DFT results

HgZn₅S₃Te₃ (space group P3m1) by PBEsol -> elastic constant C44 17.73 GPa, Poisson's ratio (Hill average) 0.327, longitudinal speed of sound in a polycrystal 3.874 km/s, transverse speed of sound in a polycrystal 1.965 km/s, elastic Debye temperature 226.1 K
Ca₆ZrSe₈ (space group Fm3̄m) by PBEsol -> elastic constant C44 23.89 GPa, Poisson's ratio (Hill average) 0.231, longitudinal speed of sound in a polycrystal 4.595 km/s, transverse speed of sound in a polycrystal 2.719 km/s, elastic Debye temperature 301.5 K